First-principles data

| formula | space group | theory | bulk modulus B [GPa] | measured |
|---|---|---|---|---|
| BaAl3 | Cmcm | DFT (r2SCAN) | 48 | - |
| MnTiO4 | Cmmm | DFT (r2SCAN) | 244 | - |
| Cu2HgSnSe2S2 | C2 | DFT (r2SCAN) | 65 | - |
| SrCu2Be | R-3m | DFT (r2SCAN) | 60 | - |
| CuAlSeS | I212121 | DFT (r2SCAN) | 80 | - |
| Ni5Pd3O12 | R3 | r2SCAN+U | 202 | - |
| ZnGa6SiAs8 | F-43m | DFT (r2SCAN) | 72 | - |
| TaNb2B3O12 | I41/amd | DFT (r2SCAN) | 286 | - |
| Lu3Cu3Sb4 | I-43d | r2SCAN+rVV10 | 90 | - |
| I-Cu2WSe4 | - | r2SCAN+rVV10 | 29 | - |
| Sr3P2 | I-42d | r2SCAN+rVV10 | 38 | - |
| gamma-FeO(OH) | Cmc21 | r2SCAN+U+rVV10 | 101 | FeO(OH) (goethite, Pnma): bulk modulus = 140.3 GPa (298 K, fitted with K' = 4.6, diamond anvil cell XRD) |
| ScSbS3 | Pnma | r2SCAN+rVV10 | 16 | - |
| Bi6TeO12 | P-1 | DFT (r2SCAN) | 38 | - |
| Rb3Ca2W2O8(AsO4) | C2/c | DFT (r2SCAN) | 45 | - |
| CuTiON | R3m | DFT (r2SCAN) | 189 | - |
| Sr4Ag2HgCd3V6O24 | P1 | DFT (r2SCAN) | 74 | - |
| YHg2 | P-62m | DFT (PBEsol) | 80 | - |
| Cu4ZnSn | F-43m | DFT (r2SCAN) | 125 | - |
| VMoH4 | P4/mmm | DFT (r2SCAN) | 157 | - |
| TaVTc2 | Fm-3m | DFT (r2SCAN) | 268 | - |
| Ti3V2O9 | C2/c | r2SCAN+U | 219 | - |
| Re3Ru2OsB9 | P63mc | DFT (r2SCAN) | 346 | - |
| LuAgZn2Te4 | R3m | r2SCAN+rVV10 | 51 | - |